At the HISS level, a Si dangling bond (backed by two Si and one Ge, a centre of the Pb family) near the interface of SiO2 on Si0.75Ge0.25(001) pseudomorphic to Si (0.9 Å into the Si0.75Ge0.25 from interface 1, total charge 0, reaction: Si• + HF → Si-F + H) (remark: one path at one site in one model; the released atom ends up bonded, not free; not checked against measurements) shows an energy of the initial state relative to the neutral dangling bond alone and HF in the gas of -0.24 eV, an energy of the transition state relative to the neutral dangling bond alone and HF in the gas of 1.43 eV and a reaction energy from separated reactants to separated products of 0.21 eV.

At the RPBE level, Si dangling bond back-bonded to one Ge, one O and one Si near the interface of HfO2/SiO2 on Si0.75Ge0.25(001) pseudomorphically strained to Si (0.6 Å into the Si0.75Ge0.25 from interface 1, the upper (001) face of Si0.75Ge0.25 against SiO2, total charge 0, reaction: Si• + HF → Si-F + H) (remark: one path at one site in one model; the released atom ends up bonded, not free; the reactants have a lower arrangement; not checked against measurements) shows an energy of the initial state relative to the neutral dangling bond alone and HF in the gas of 0.29 eV.

According to HSE06, a Si dangling bond (backed by three Si, a centre of the Pb family) near the interface of Si(110) surface covered with SiO2 (0.9 Å into the Si from interface 1, total charge 0, reaction: Si• + HF → Si-F + H) (remark: one path at one site in one model; the released atom ends up bonded, not free; not checked against measurements) has an energy of the initial state relative to the neutral dangling bond alone and HF in the gas of 0.12 eV, an energy of the transition state relative to the neutral dangling bond alone and HF in the gas of 1.19 eV, an energy of the final state relative to the neutral dangling bond alone and HF in the gas of 0.00 eV and a reaction energy from separated reactants to separated products of 0.33 eV.

According to HISS, Si dangling-bond defect of the Si_2O≡Si type near the interface of Al2O3 on Si(001) (0.6 Å into the Si from interface 1, the upper (001) face of Si against Al2O3, total charge 0, reaction: Si• + HF → Si-F + H) (remark: one path at one site in one model; the released atom ends up bonded, not free; not checked against measurements) has an energy of the initial state relative to the neutral dangling bond alone and HF in the gas of -0.51 eV, an energy of the final state relative to the neutral dangling bond alone and HF in the gas of -0.72 eV and a reaction energy from separated reactants to separated products of 0.06 eV.

According to HISS, a C dangling bond with three Si back bonds near the interface of SiO2 on 4H-SiC{0001} polar faces (0.8 Å into the 4H-SiC from interface 2, the C face, (000-1), of 4H-SiC against SiO2, total charge 0, reaction: C• + HF → C-F + H) (remark: one path at one site in one model; not checked against measurements) has an energy of the initial state relative to the neutral dangling bond alone and HF in the gas of 0.18 eV, an energy of the transition state relative to the neutral dangling bond alone and HF in the gas of 3.30 eV, an energy of the final state relative to the neutral dangling bond alone and HF in the gas of 2.21 eV and a reaction energy from separated reactants to separated products of 2.15 eV.